First-principles data

Compound  Method  Remark  E<sub>a</sub>,app (from the gas-phase reactant) [eV]
decomposition of adsorbed SiBr(CH<sub>3</sub>)<sub>3</sub> to adsorbed SiBr(CH<sub>3</sub>)<sub>2</sub> and adsorbed CH<sub>3</sub> on the Mo(110) surface  RPBE//rev-vdW-DF2  the path may rise further; only an estimate, as no saddle converged; further bonds break past the saddle; the top lies below the separated reactants or products  0.79